compound; space group; functional; formation enthalpy [eV atom⁻¹]
Ga15IrSe40; P1; r2SCAN+rVV10; -0.43